Simulation summary

compound, symmetry, system, method, remark, result
Li2La2Si3, "Cmcm, no. 63", electrons, HSE06 + spin-orbit coupling, -, thermopower S with 1e+18 carriers/cm³ at 900 K -12 μV/K; thermopower S with 1e+19 carriers/cm³ at 900 K -13 μV/K; thermopower S with 1e+20 carriers/cm³ at 900 K -19 μV/K; thermopower S with 1e+21 carriers/cm³ at 900 K -42 μV/K
CuAlTeSe, "I2_12_12_1, no. 24", holes, HSE06 + spin-orbit coupling, -, max. power factor/τ (T = 300 K) 11 ×10¹⁰ W/(m K² s); max. power factor/τ (T = 600 K) 36 ×10¹⁰ W/(m K² s); max. power factor/τ (T = 900 K) 59 ×10¹⁰ W/(m K² s)
Ti2Ag, "I4/mmm, no. 139", T = 300 K, r2SCAN, -, median heat-carrier MFP 13 nm; κ-weighted median phonon speed 2.8 km/s; median phonon scattering time for heat-carrying modes 6.0 ps
SrAg2SnSe2S2, C2, -, r2SCAN and r2SCAN+rVV10, -, highest polar LO phonon frequency 363 cm^-1
In2TeS2, "I4_1md, no. 109", T = 300 K, r2SCAN+rVV10, -, 50% thermal conductivity accumulation frequency at 100 nm grain size 33 cm^-1; 90% thermal conductivity accumulation frequency at 100 nm grain size 129 cm^-1
Sr2SnS3, Immm, electrons, r2SCAN + spin-orbit coupling, -, thermopower S with 1e+18 carriers/cm³ at 300 K -526 μV/K; thermopower S with 1e+19 carriers/cm³ at 300 K -330 μV/K; thermopower S with 1e+20 carriers/cm³ at 300 K -149 μV/K; thermopower S with 1e+21 carriers/cm³ at 300 K -44 μV/K
Zn3BeO4, "I-42m, no. 121", -, r2SCAN, -, phonon free energy Fph(50 K) 72 meV/atom; phonon free energy Fph(100 K) 71 meV/atom; phonon free energy Fph(200 K) 62 meV/atom; phonon free energy Fph(298 K) 47 meV/atom; phonon free energy Fph(600 K) -34 meV/atom; phonon free energy Fph(1000 K) -196 meV/atom
In6S7 (hexaindium heptasulfide), "P2_1/m, no. 11", -, r2SCAN + spin-orbit coupling, "The undoped crystal's own electrons and holes change the coefficient by 10 μV/K or more up to 10¹⁸ per cm³ at 600 K and up to 10¹⁹ at 900 K, and the second set's often at heavier doping and lower temperature too. Those values, of which some even have their sign reversed, hang on the gap, and on giving electrons and holes the same relaxation time. r2SCAN usually makes a gap too narrow. HSE06 gives these bands a gap of 0.81 eV", intrinsic Seebeck coefficient at 300 K -66 μV/K; intrinsic Seebeck coefficient at 600 K -62 μV/K; intrinsic Seebeck coefficient at 900 K -76 μV/K
LiSr3RuO6, "R-3c, no. 167", -, HSE06, -, high-frequency relative permittivity 4.23; refractive index (RI) 2.06; birefringence Δn 0.010; electronic zero-frequency reflectivity R(0) 0.120; electronic polarizability volume 18.4 Å³ per formula unit
TlSc3(BO3)4, R32, -, r2SCAN, -, √⟨u_c²⟩ of O at 298 K 0.101 Å; r.m.s. amplitude of thermal vibration of O transverse to the c-axis at T = 298 K 0.084 Å
MgGa2GeN4, I-42m, at 300 K, r2SCAN, -, size of cubic forces relative to harmonic forces in per cent for classical thermal motion 14; percent of heat-carrying phonon scattering due to four-phonon processes 2; 100 × κC/(κP + κC) 0.00
Au3SbS3, R3c, -, r2SCAN, -, √⟨u_c²⟩ of Au at 298 K 0.128 Å; r.m.s. amplitude of thermal vibration of Au transverse to the c-axis at T = 298 K 0.146 Å; √⟨u_c²⟩ of Sb at 298 K 0.111 Å; r.m.s. amplitude of thermal vibration of Sb transverse to the c-axis at T = 298 K 0.131 Å; √⟨u_c²⟩ of S at 298 K 0.126 Å; r.m.s. amplitude of thermal vibration of S transverse to the c-axis at T = 298 K 0.128 Å
Al2Te3 (aluminium telluride), "Cc, no. 9", -, r2SCAN+rVV10 and r2SCAN, -, position of the strongest infrared absorption band 265 cm^-1; integrated intensity of the strongest infrared absorption band 310 km/mol; combined IR intensity of all vibrational modes 1513 km/mol; highest polar LO phonon frequency 371 cm^-1
CaZr(BO3)2 (calcium zirconium borate), "R-3, no. 148", -, r2SCAN, -, phonon cutoff frequency 1392 cm^-1; zone-center wavenumber νLO of the highest longitudinal mode 1392 cm^-1; average phonon frequency 516 cm^-1; Debye temperature from the mean phonon frequency 990 K; widest gap in the phonon density of states 241 cm^-1; zero-point vibrational energy 95.9 meV/atom
Ag2Al2TeSe3, "C2, no. 5", -, r2SCAN+rVV10, -, pressure shift rate of the highest-frequency vibrational mode 7.2 cm-1/GPa; Grüneisen parameter of the highest-frequency mode 1.15; lowest Grüneisen parameter among modes from 50 cm-1 upward 0.0; B 58 GPa
Y6WO12, "R-3, no. 148", holes, r2SCAN + spin-orbit coupling, -, thermopower S with 1e+18 carriers/cm³ at 600 K 823 μV/K; thermopower S with 1e+19 carriers/cm³ at 600 K 624 μV/K; thermopower S with 1e+20 carriers/cm³ at 600 K 426 μV/K; thermopower S with 1e+21 carriers/cm³ at 600 K 227 μV/K